amorphous InGaZnO4 (cooled at 3 K/ps), O atom (bonded to 1 In, 1 Ga and 2 Zn; to 1 In and 3 Zn without the defect; 3.42 Å from the defect) at interstitial H (charge -1; as a hydroxyl; nearest metals Zn at 2.5 Å, Zn at 2.6 Å, Ga at 2.7 Å, Zn at 2.8 Å and Ga at 3.2 Å) by HSE06 on r2SCAN geometries (remark: such values missed their lab check; a learned potential made the glass; metals trap two of the electrons, and in HSE06 such forms are almost never as stable as charge +1; includes a lasting rearrangement of the glass) => ¹⁷O NMR quadrupolar coupling parameter C_Q -2.22 MHz